1. Pm-3n W(111) on P63/mmc GaS(0001): r²SCAN+rVV10 (remark: this method failed a lab check: work of separation) work per unit area to separate the interface into two free surfaces 1.50 J/m²
2. tetragonal Hf2Si(211)/InSe(0001) [P-6m2] stack: r²SCAN+rVV10 (remark: this method failed a lab check: work of separation) work per unit area to separate the interface into two free surfaces 1.35 J/m²
3. monoclinic BaBiO3(20-1)/trigonal PtS2(0001) stack: r²SCAN+rVV10 work per unit area to separate the interface into two free surfaces 0.35 J/m², shortest distance across the interface 3.11 Å, interface dipole potential step ΔV -1.61 eV
4. Pnnm OsAs2(010) on P-31m SrSb2O6(11-20): r²SCAN+rVV10 work per unit area to separate the interface into two free surfaces 1.87 J/m², shortest distance across the interface 2.20 Å, interface dipole potential step ΔV -0.11 eV
5. cubic BAs(110)/orthorhombic SrN6(011) stack: r²SCAN+rVV10 work per unit area to separate the interface into two free surfaces 0.54 J/m², shortest distance across the interface 1.54 Å, interface dipole potential step ΔV 1.98 eV
6. film of Ba(110) on graphite-structured C(0001): r²SCAN+rVV10 (remark: this method failed its lab check) reversible work per unit area to separate the interface into two free surfaces 0.96 J/m², Wad (capped at 2γ_metal) 0.80 J/m², equilibrium wetting angle θeq 0 degrees
7. orthorhombic RuAs2(101)/tetragonal BaO2(001) stack: r²SCAN+rVV10 work per unit area to separate the interface into two free surfaces 0.55 J/m², shortest distance across the interface 2.07 Å, interface dipole potential step ΔV 1.47 eV
8. orthorhombic TaNi3(001)/hexagonal Co(0001) stack: r²SCAN+rVV10 work per unit area to separate the interface into two free surfaces 4.66 J/m², shortest distance across the interface 2.38 Å, ΔΦ (TaNi3 relative to Co) -0.09 eV